First-principles data

Task: estimate the r²SCAN result for Ta substituting for Nb in ZrNbMn2 in Fm-3m (1 in 8).
Answer: mean density of states in a window of roughly ±0.4 eV centred on EF 0.727 states/eV per atom, DOS spin polarization near EF -51.22 % and largest single-site spin moment (m_max) 0.676 μB

Task: estimate the WC result for the (001) surface of Pd2Ni in I4/mmm (10.9 Å film).
Answer: calculated energy gap 0.00 eV